Computed values

DFT-r2SCAN predicts that ZrTa4Ir5 [P4/mmm] has a N(EF) with SOC of 0.80 per eV per atom and an atomisation energy per atom including spin-orbit effects of 7.43 eV/atom.
r²SCAN+rVV10 predicts that GdLa₂Sb₃ [P3̄m1] has a N(EF) with SOC of 0.11 per eV per atom.
r²SCAN+rVV10 gives PdCoLa₄I₂ [P2/m] a N(EF) with SOC of 0.61 per eV per atom.
DFT-r2SCAN gives RuNi₂Ta [P4/mmm] a N(EF) with SOC of 0.65 per eV per atom and an atomisation energy per atom including spin-orbit effects of 6.01 eV/atom.
DFT-r2SCAN predicts that Pt₂Ni₃Y [P6/mmm] has a N(EF) with SOC of 0.66 per eV per atom and an atomisation energy per atom including spin-orbit effects of 5.22 eV/atom.
DFT-r2SCAN predicts that CuPd₂Hf₃ [P4/mmm] has a N(EF) with SOC of 0.85 per eV per atom.
DFT-r2SCAN gives Ga₃Pt₄Ca₂Ge [P4̄m2] a N(EF) with SOC of 0.46 per eV per atom.
r²SCAN+rVV10 gives NaTl4Np3S8 [R-3m] a N(EF) with SOC of 0.36 per eV per atom.
DFT-r2SCAN predicts that PtYbAs [P6₃/mmc] has a N(EF) with SOC of 2.31 per eV per atom.
r²SCAN+rVV10 gives Ni₂TaSe₃ [P2₁/m] a N(EF) with SOC of 0.48 per eV per atom.
DFT-r2SCAN gives IrRhW₂ [Pmm2] a N(EF) with SOC of 0.63 per eV per atom and an atomisation energy per atom including spin-orbit effects of 6.93 eV/atom.
DFT-r2SCAN predicts that OsZrK₂O₆ [Fm3̄m] has a N(EF) with SOC of 0.31 per eV per atom and an atomisation energy per atom including spin-orbit effects of 5.45 eV/atom.